| Compound | Space group | Method | Remark | Total magnetic moment per atom [Bohr magnetons per atom] | observed |
|---|---|---|---|---|---|
| BeAl2O4 | Fd-3m, no. 227 | HSEsol | - | 0.00 | - |
| MgAl2SnN4 | Pc | r2SCAN+rVV10 | - | 0.00 | - |
| BaSr3Mn2Ti2O12 | P63/mmc, no. 194 | r²SCAN | - | 0.00 | - |
| Cs2InAlO4 | I-4, no. 82 | r²SCAN | - | 0.00 | - |
| Ag2PbTe3 | P-3m1, no. 164 | r2SCAN+rVV10 | - | 0.00 | - |
| CaPa2HfO8 | P-42m | r²SCAN | - | 0.00 | - |
| BaIr2P4 | I4/mmm, no. 139 | r²SCAN | - | 0.00 | - |
| CoNi3 | P-3m1, no. 164 | r²SCAN | - | 1.01 | CoNi3 (Fm-3m): saturation moment per atom = 0.9 μB (extrapolated to 0 K and infinite field, magnetic induction) |
| TiNi4As2 | P42/mnm, no. 136 | r²SCAN | - | 0.11 | - |
| Nb2Mo2MnBeAlSi | Fmmm, no. 69 | r²SCAN | - | 0.00 | - |
| Ag3V2O8 | P-1 | r2SCAN+U | the magnetic order is undecided | 0.08 | - |
| Ta4Co8Ga3Al | P4/mmm, no. 123 | r²SCAN | - | 0.50 | - |
| Ba7I2F12 | P-3m1, no. 164 | r²SCAN | - | 0.00 | - |
| Ca8Mn15BeP16 | P1, no. 1 | r²SCAN | - | 0.12 | - |
| Ca27SnC27Se8 | P-6m2, no. 187 | B3LYP | the magnetic order is undecided | 0.03 | - |
| Sr9Bi2Te6 | P-1, no. 2 | r2SCAN+rVV10 | - | 0.00 | - |